Within RPBE, the (1 0 0) D023-Ga3Zr surface (space group No. 139) is found to have an adsorption energy of O by RPBE of -0.47 eV.